Simulation summary

DFT (r2SCAN) run on La13Gd3O24 in C2 finished: La 5d orbital occupancy per atom = 1.2, VBM-referenced center of mass of the occupied La 5d partial DOS = -1.65 eV, La 4f orbital occupancy per atom = 0.2, VBM-referenced center of mass of the occupied La 4f partial DOS = -0.78 eV, Gd 5d orbital occupancy per atom = 1.2, VBM-referenced center of mass of the occupied Gd 5d partial DOS = -1.61 eV
DFT (r2SCAN) run on orthorhombic RhNi2Ge in Fmmm finished: Ni 3d orbital occupancy per atom = 8.8, occupied Ni 3d band center relative to the Fermi level = -1.94 eV, Rh 4d orbital occupancy per atom = 8.4, occupied Rh 4d band center relative to the Fermi level = -3.05 eV, Ge 4s orbital occupancy per atom = 1.5, occupied Ge 4s band center relative to the Fermi level = -9.72 eV
r²SCAN+U run on cubic NiMgAg2F6 in Fm-3m finished: Ag 4d orbital occupancy per atom = 10, VBM-referenced center of mass of the occupied Ag 4d partial DOS = -0.50 eV, Ni 3d orbital occupancy per atom = 8.1, VBM-referenced center of mass of the occupied Ni 3d partial DOS = -1.66 eV, F 2p orbital occupancy per atom = 5.8, VBM-referenced center of mass of the occupied F 2p partial DOS = -3.25 eV
DFT (r2SCAN) run on tetragonal InAu2La3 in P4/mmm finished: La 5d orbital occupancy per atom = 2.2, occupied La 5d band center relative to the Fermi level = -2.21 eV, La 4f orbital occupancy per atom = 0.2, occupied La 4f band center relative to the Fermi level = -1.74 eV, Au 5d orbital occupancy per atom = 9.6, occupied Au 5d band center relative to the Fermi level = -4.88 eV
DFT (r2SCAN) run on monoclinic Rh2Mg3La2 in C2/m finished: La 5d orbital occupancy per atom = 2.5, occupied La 5d band center relative to the Fermi level = -1.93 eV, La 4f orbital occupancy per atom = 0.2, occupied La 4f band center relative to the Fermi level = -1.61 eV, Rh 4d orbital occupancy per atom = 8.6, occupied Rh 4d band center relative to the Fermi level = -2.21 eV
r²SCAN+U run on triclinic CsCoSe2O8 in P-1 finished: O 2p orbital occupancy per atom = 4.9, VBM-referenced center of mass of the occupied O 2p partial DOS = -2.19 eV
r²SCAN+rVV10 run on rhombohedral C2PCl9 in R-3m finished: C 2p orbital occupancy per atom = 2.9, P 3p orbital occupancy per atom = 2.5, Cl 3p orbital occupancy per atom = 5.1, VBM-referenced center of mass of the occupied Cl 3p partial DOS = -2.21 eV
DFT (r2SCAN) run on CoB in I41/amd finished: Co 3d orbital occupancy per atom = 7.8, occupied Co 3d band center relative to the Fermi level = -2.32 eV, B 2p orbital occupancy per atom = 2.7, occupied B 2p band center relative to the Fermi level = -5.64 eV